Formula	Symmetry	Case	Functional	Volume [Å³/atom]
HfNbF$_{6}$	P4/mmm, No. 123	P4/mmm configuration, 67% heteroatomic pairs	MACE-MPA-0 (machine-learned potential)	18.8
TiRuAl	Amm2	-3% uniaxial strain along [001]	r²SCAN	15.2
BaYPdNiO5	P4mm	-	PET-OMat-S (machine-learned potential)	13.6
CaBiSeS	R3m, No. 160	-	r²SCAN	26.4
AuCuAs$_{2}$O$_{2}$Se$_{2}$	P-4m2, No. 115	-	MACE-MPA-0 (machine-learned potential)	15.7
MnNi10	C2/m	-	PBEsol	10.5
InGaMgO4	R3m	-0.8% biaxial strain in the (0001) plane	PET-OMAD-S+D3(BJ) (machine-learned potential)	11.4
Ni3AuIn5Sn3	Cm	-	PBEsol	20.3
Cu$_{4}$P$_{3}$S$_{4}$	P-1, No. 2	-	r²SCAN	18.2
Ta$_{5}$Al$_{3}$	I4/mcm, No. 140	-	r²SCAN	17.0
InGaPAs	Pmm2, No. 25	biaxially strained by -1.6% in the (001) plane	PBEsol	23.6
SnGeBi$_{4}$Te$_{8}$	Cm, No. 8	-	rev-vdW-DF2	33.4
WIn$_{2}$OF$_{5}$	I4mm, No. 107	under 3 GPa	optPBE-vdW	16.8
TiWRu$_{3}$Co$_{3}$	P-4m2, No. 115	biaxially strained by +1% in the (100) plane	MACE-MPA-0 (machine-learned potential)	13.2
ScGaAl$_{2}$N$_{4}$	Pm, No. 6	Pm configuration, 62% heteroatomic pairs	SevenNet-l3i5 (machine-learned potential)	11.8
Pt$_{4}$Ni$_{3}$	R3, No. 146	spin-restricted	PBEsol	13.2